| Crystal | Space group | Method | Calculated band gap Eg [eV] |
|---|---|---|---|
| ScAgS2 | P3m1 | B3PW91 | 2.90 |